DFT (LDA) run on ZnSnSb2 [R3m], (11-20) surface, 6.7 Å film finished: density of states N(E) averaged over approximately EF ± 0.2 eV = 0.518 states/eV per atom
r2SCAN+D3(BJ) run on (010) Zn2SiO4 surface [Pbam], 14.0 Å film finished: electron affinity = 3.16 eV